Relaxed structures from a DFT study of Al3Sc (Pm-3m); L12 structure, under a constant hydrostatic pressure of 8 GPa, in tension along [111]

They can include metastable forms, forms that only their symmetry keeps from distorting, and reference structures, such as a clean host or a free molecule. Many lattices were held, and may come from another functional.

The crystal (Al3Sc), relaxed in r2SCAN with its tensile strain held at 1% and its other strains free, under a hydrostatic pressure of 8 GPa:
{"group": "R-3m", "cell": {"a": 5.626, "c": 6.97}, "sites": [["Al", "9e", 0, 0.5, 0], ["Sc", "3a", 0, 0, 0]]}

The crystal (Al3Sc), relaxed in r2SCAN with its tensile strain held at 2.5% and its other strains free, under a hydrostatic pressure of 8 GPa:
{"group": "R-3m", "cell": {"a": 5.613, "c": 7.074}, "sites": [["Al", "9e", 0, 0.5, 0], ["Sc", "3a", 0, 0, 0]]}

The crystal (Al3Sc), relaxed in r2SCAN with its tensile strain held at 5% and its other strains free, under a hydrostatic pressure of 8 GPa:
{"group": "R-3m", "cell": {"a": 5.594, "c": 7.246}, "sites": [["Al", "9e", 0, 0.5, 0], ["Sc", "3a", 0, 0, 0]]}

The crystal (Al3Sc), relaxed in r2SCAN with its tensile strain held at 7.5% and its other strains free, under a hydrostatic pressure of 8 GPa:
{"group": "R-3m", "cell": {"a": 5.579, "c": 7.419}, "sites": [["Al", "9e", 0, 0.5, 0], ["Sc", "3a", 0, 0, 0]]}

The crystal (Al3Sc), relaxed in r2SCAN with its tensile strain held at 10% and its other strains free, under a hydrostatic pressure of 8 GPa:
{"group": "R-3m", "cell": {"a": 5.565, "c": 7.591}, "sites": [["Al", "9e", 0, 0.5, 0], ["Sc", "3a", 0, 0, 0]]}

The crystal (Al3Sc), relaxed in r2SCAN with its tensile strain held at 12.5% and its other strains free, under a hydrostatic pressure of 8 GPa:
{"group": "R-3m", "cell": {"a": 5.556, "c": 7.764}, "sites": [["Al", "9e", 0, 0.5, 0], ["Sc", "3a", 0, 0, 0]]}

The crystal (Al3Sc), relaxed in r2SCAN with its tensile strain held at 15% and its other strains free, under a hydrostatic pressure of 8 GPa:
{"group": "R-3m", "cell": {"a": 5.548, "c": 7.937}, "sites": [["Al", "9e", 0, 0.5, 0], ["Sc", "3a", 0, 0, 0]]}

The crystal (Al3Sc), relaxed in r2SCAN with its tensile strain held at 17.5% and its other strains free, under a hydrostatic pressure of 8 GPa:
{"group": "R-3m", "cell": {"a": 5.538, "c": 8.109}, "sites": [["Al", "9e", 0, 0.5, 0], ["Sc", "3a", 0, 0, 0]]}

The crystal (Al3Sc), relaxed in r2SCAN with its tensile strain held at 20% and its other strains free, under a hydrostatic pressure of 8 GPa:
{"group": "R-3m", "cell": {"a": 5.532, "c": 8.282}, "sites": [["Al", "9e", 0, 0.5, 0], ["Sc", "3a", 0, 0, 0]]}

The crystal (Al3Sc), relaxed in r2SCAN with its tensile strain held at 22.5% and its other strains free, under a hydrostatic pressure of 8 GPa:
{"group": "R-3m", "cell": {"a": 5.524, "c": 8.454}, "sites": [["Al", "9e", 0, 0.5, 0], ["Sc", "3a", 0, 0, 0]]}

The crystal (Al3Sc), relaxed in r2SCAN with its tensile strain held at 25% and its other strains free, under a hydrostatic pressure of 8 GPa:
{"group": "R-3m", "cell": {"a": 5.518, "c": 8.627}, "sites": [["Al", "9e", 0, 0.5, 0], ["Sc", "3a", 0, 0, 0]]}

The crystal (Al3Sc), relaxed in r2SCAN with its tensile strain held at 30% and its other strains free, under a hydrostatic pressure of 8 GPa:
{"group": "R-3m", "cell": {"a": 5.513, "c": 8.972}, "sites": [["Al", "9e", 0, 0.5, 0], ["Sc", "3a", 0, 0, 0]]}

The crystal (Al3Sc), relaxed in r2SCAN with its tensile strain held at 32.5% and its other strains free, under a hydrostatic pressure of 8 GPa:
{"group": "R-3m", "cell": {"a": 5.508, "c": 9.144}, "sites": [["Al", "9e", 0, 0.5, 0], ["Sc", "3a", 0, 0, 0]]}

The crystal (Al3Sc), relaxed in r2SCAN with its tensile strain held at 35% and its other strains free, under a hydrostatic pressure of 8 GPa:
{"group": "R-3m", "cell": {"a": 5.507, "c": 9.317}, "sites": [["Al", "9e", 0, 0.5, 0], ["Sc", "3a", 0, 0, 0]]}

The crystal (Al3Sc), relaxed in r2SCAN with its tensile strain held at 27.5% and its other strains free, under a hydrostatic pressure of 8 GPa:
{"group": "R-3m", "cell": {"a": 5.515, "c": 8.799}, "sites": [["Al", "9e", 0, 0.5, 0], ["Sc", "3a", 0, 0, 0]]}

The crystal (Al3Sc), relaxed in PBEsol with its tensile strain held at 1% and its other strains free, under a hydrostatic pressure of 8 GPa:
{"group": "R-3m", "cell": {"a": 5.609, "c": 6.95}, "sites": [["Al", "9e", 0, 0.5, 0], ["Sc", "3a", 0, 0, 0]]}

The crystal (Al3Sc), relaxed in PBEsol with its tensile strain held at 2.5% and its other strains free, under a hydrostatic pressure of 8 GPa:
{"group": "R-3m", "cell": {"a": 5.595, "c": 7.053}, "sites": [["Al", "9e", 0, 0.5, 0], ["Sc", "3a", 0, 0, 0]]}

The crystal (Al3Sc), relaxed in PBEsol with its tensile strain held at 5% and its other strains free, under a hydrostatic pressure of 8 GPa:
{"group": "R-3m", "cell": {"a": 5.576, "c": 7.225}, "sites": [["Al", "9e", 0, 0.5, 0], ["Sc", "3a", 0, 0, 0]]}

The crystal (Al3Sc), relaxed in PBEsol with its tensile strain held at 7.5% and its other strains free, under a hydrostatic pressure of 8 GPa:
{"group": "R-3m", "cell": {"a": 5.56, "c": 7.397}, "sites": [["Al", "9e", 0, 0.5, 0], ["Sc", "3a", 0, 0, 0]]}

The crystal (Al3Sc), relaxed in PBEsol with its tensile strain held at 10% and its other strains free, under a hydrostatic pressure of 8 GPa:
{"group": "R-3m", "cell": {"a": 5.546, "c": 7.569}, "sites": [["Al", "9e", 0, 0.5, 0], ["Sc", "3a", 0, 0, 0]]}

The crystal (Al3Sc), relaxed in PBEsol with its tensile strain held at 12.5% and its other strains free, under a hydrostatic pressure of 8 GPa:
{"group": "R-3m", "cell": {"a": 5.537, "c": 7.741}, "sites": [["Al", "9e", 0, 0.5, 0], ["Sc", "3a", 0, 0, 0]]}

The crystal (Al3Sc), relaxed in PBEsol with its tensile strain held at 15% and its other strains free, under a hydrostatic pressure of 8 GPa:
{"group": "R-3m", "cell": {"a": 5.528, "c": 7.913}, "sites": [["Al", "9e", 0, 0.5, 0], ["Sc", "3a", 0, 0, 0]]}

The crystal (Al3Sc), relaxed in PBEsol with its tensile strain held at 17.5% and its other strains free, under a hydrostatic pressure of 8 GPa:
{"group": "R-3m", "cell": {"a": 5.519, "c": 8.085}, "sites": [["Al", "9e", 0, 0.5, 0], ["Sc", "3a", 0, 0, 0]]}

The crystal (Al3Sc), relaxed in PBEsol with its tensile strain held at 20% and its other strains free, under a hydrostatic pressure of 8 GPa:
{"group": "R-3m", "cell": {"a": 5.512, "c": 8.257}, "sites": [["Al", "9e", 0, 0.5, 0], ["Sc", "3a", 0, 0, 0]]}

The crystal (Al3Sc), relaxed in PBEsol with its tensile strain held at 22.5% and its other strains free, under a hydrostatic pressure of 8 GPa:
{"group": "R-3m", "cell": {"a": 5.505, "c": 8.429}, "sites": [["Al", "9e", 0, 0.5, 0], ["Sc", "3a", 0, 0, 0]]}

The crystal (Al3Sc), relaxed in PBEsol with its tensile strain held at 25% and its other strains free, under a hydrostatic pressure of 8 GPa:
{"group": "R-3m", "cell": {"a": 5.5, "c": 8.601}, "sites": [["Al", "9e", 0, 0.5, 0], ["Sc", "3a", 0, 0, 0]]}

The crystal (Al3Sc), relaxed in PBEsol with its tensile strain held at 27.5% and its other strains free, under a hydrostatic pressure of 8 GPa:
{"group": "R-3m", "cell": {"a": 5.496, "c": 8.773}, "sites": [["Al", "9e", 0, 0.5, 0], ["Sc", "3a", 0, 0, 0]]}

The crystal (Al3Sc), relaxed in PBEsol with its tensile strain held at 30% and its other strains free, under a hydrostatic pressure of 8 GPa:
{"group": "R-3m", "cell": {"a": 5.494, "c": 8.945}, "sites": [["Al", "9e", 0, 0.5, 0], ["Sc", "3a", 0, 0, 0]]}

The crystal (Al3Sc), relaxed in PBEsol with its tensile strain held at 35% and its other strains free, under a hydrostatic pressure of 8 GPa:
{"group": "R-3m", "cell": {"a": 5.489, "c": 9.289}, "sites": [["Al", "9e", 0, 0.5, 0], ["Sc", "3a", 0, 0, 0]]}

The crystal (Al3Sc), relaxed in PBEsol with its tensile strain held at 37.5% and its other strains free, under a hydrostatic pressure of 8 GPa:
{"group": "R-3m", "cell": {"a": 5.483, "c": 9.461}, "sites": [["Al", "9e", 0, 0.5, 0], ["Sc", "3a", 0, 0, 0]]}

The crystal (Al3Sc), relaxed in PBEsol with its tensile strain held at 40% and its other strains free, under a hydrostatic pressure of 8 GPa:
{"group": "R-3m", "cell": {"a": 5.483, "c": 9.633}, "sites": [["Al", "9e", 0, 0.5, 0], ["Sc", "3a", 0, 0, 0]]}

The crystal (Al3Sc), relaxed in PBEsol with its tensile strain held at 32.5% and its other strains free, under a hydrostatic pressure of 8 GPa:
{"group": "R-3m", "cell": {"a": 5.491, "c": 9.117}, "sites": [["Al", "9e", 0, 0.5, 0], ["Sc", "3a", 0, 0, 0]]}

The crystal (Al3Sc), relaxed in RPBE with its tensile strain held at 1% and its other strains free, under a hydrostatic pressure of 8 GPa:
{"group": "R-3m", "cell": {"a": 5.682, "c": 7.041}, "sites": [["Al", "9e", 0, 0.5, 0], ["Sc", "3a", 0, 0, 0]]}

The crystal (Al3Sc), relaxed in RPBE with its tensile strain held at 2.5% and its other strains free, under a hydrostatic pressure of 8 GPa:
{"group": "R-3m", "cell": {"a": 5.669, "c": 7.145}, "sites": [["Al", "9e", 0, 0.5, 0], ["Sc", "3a", 0, 0, 0]]}

The crystal (Al3Sc), relaxed in RPBE with its tensile strain held at 5% and its other strains free, under a hydrostatic pressure of 8 GPa:
{"group": "R-3m", "cell": {"a": 5.648, "c": 7.32}, "sites": [["Al", "9e", 0, 0.5, 0], ["Sc", "3a", 0, 0, 0]]}

The crystal (Al3Sc), relaxed in RPBE with its tensile strain held at 7.5% and its other strains free, under a hydrostatic pressure of 8 GPa:
{"group": "R-3m", "cell": {"a": 5.631, "c": 7.494}, "sites": [["Al", "9e", 0, 0.5, 0], ["Sc", "3a", 0, 0, 0]]}

The crystal (Al3Sc), relaxed in RPBE with its tensile strain held at 10% and its other strains free, under a hydrostatic pressure of 8 GPa:
{"group": "R-3m", "cell": {"a": 5.616, "c": 7.668}, "sites": [["Al", "9e", 0, 0.5, 0], ["Sc", "3a", 0, 0, 0]]}

The crystal (Al3Sc), relaxed in RPBE with its tensile strain held at 12.5% and its other strains free, under a hydrostatic pressure of 8 GPa:
{"group": "R-3m", "cell": {"a": 5.607, "c": 7.843}, "sites": [["Al", "9e", 0, 0.5, 0], ["Sc", "3a", 0, 0, 0]]}

The crystal (Al3Sc), relaxed in RPBE with its tensile strain held at 15% and its other strains free, under a hydrostatic pressure of 8 GPa:
{"group": "R-3m", "cell": {"a": 5.597, "c": 8.017}, "sites": [["Al", "9e", 0, 0.5, 0], ["Sc", "3a", 0, 0, 0]]}

The crystal (Al3Sc), relaxed in RPBE with its tensile strain held at 17.5% and its other strains free, under a hydrostatic pressure of 8 GPa:
{"group": "R-3m", "cell": {"a": 5.587, "c": 8.191}, "sites": [["Al", "9e", 0, 0.5, 0], ["Sc", "3a", 0, 0, 0]]}

The crystal (Al3Sc), relaxed in RPBE with its tensile strain held at 20% and its other strains free, under a hydrostatic pressure of 8 GPa:
{"group": "R-3m", "cell": {"a": 5.579, "c": 8.365}, "sites": [["Al", "9e", 0, 0.5, 0], ["Sc", "3a", 0, 0, 0]]}

The crystal (Al3Sc), relaxed in RPBE with its tensile strain held at 22.5% and its other strains free, under a hydrostatic pressure of 8 GPa:
{"group": "R-3m", "cell": {"a": 5.571, "c": 8.54}, "sites": [["Al", "9e", 0, 0.5, 0], ["Sc", "3a", 0, 0, 0]]}

The crystal (Al3Sc), relaxed in RPBE with its tensile strain held at 25% and its other strains free, under a hydrostatic pressure of 8 GPa:
{"group": "R-3m", "cell": {"a": 5.566, "c": 8.714}, "sites": [["Al", "9e", 0, 0.5, 0], ["Sc", "3a", 0, 0, 0]]}

The crystal (Al3Sc), relaxed in RPBE with its tensile strain held at 27.5% and its other strains free, under a hydrostatic pressure of 8 GPa:
{"group": "R-3m", "cell": {"a": 5.561, "c": 8.888}, "sites": [["Al", "9e", 0, 0.5, 0], ["Sc", "3a", 0, 0, 0]]}

The crystal (Al3Sc), relaxed in RPBE with its tensile strain held at 30% and its other strains free, under a hydrostatic pressure of 8 GPa:
{"group": "R-3m", "cell": {"a": 5.559, "c": 9.063}, "sites": [["Al", "9e", 0, 0.5, 0], ["Sc", "3a", 0, 0, 0]]}

The crystal (Al3Sc), relaxed in RPBE with its tensile strain held at 35% and its other strains free, under a hydrostatic pressure of 8 GPa:
{"group": "R-3m", "cell": {"a": 5.553, "c": 9.411}, "sites": [["Al", "9e", 0, 0.5, 0], ["Sc", "3a", 0, 0, 0]]}

The crystal (Al3Sc), relaxed in RPBE with its tensile strain held at 37.5% and its other strains free, under a hydrostatic pressure of 8 GPa:
{"group": "R-3m", "cell": {"a": 5.545, "c": 9.585}, "sites": [["Al", "9e", 0, 0.5, 0], ["Sc", "3a", 0, 0, 0]]}

The crystal (Al3Sc), relaxed in RPBE with its tensile strain held at 40% and its other strains free, under a hydrostatic pressure of 8 GPa:
{"group": "R-3m", "cell": {"a": 5.545, "c": 9.76}, "sites": [["Al", "9e", 0, 0.5, 0], ["Sc", "3a", 0, 0, 0]]}

The crystal (Al3Sc), relaxed in RPBE with its tensile strain held at 32.5% and its other strains free, under a hydrostatic pressure of 8 GPa:
{"group": "R-3m", "cell": {"a": 5.555, "c": 9.237}, "sites": [["Al", "9e", 0, 0.5, 0], ["Sc", "3a", 0, 0, 0]]}
